{"formula": "SiH3(NiPr2) on CH3-passivated amorphous SiO2 with 4.1 Si-bound CH3 groups per square nanometre", "case": "coverage 0.69 per nm², intact", "xc": "rev-vdW-DF2//r2SCAN+rVV10", "remark": "not checked against measurements; one small patch, and a learned potential made the glass", "adsorption energy (negative if bound) [eV]": -0.54}
{"formula": "BuPO3H2 adsorbed on Si(100)-(2×1), with one OH and one H on each dimer, and every OH on the same side of the row", "case": "coverage 0.42 per nm², intact", "xc": "HSE06-D3//r2SCAN+rVV10", "remark": "not checked against measurements", "adsorption energy (negative if bound) [eV]": -1.26}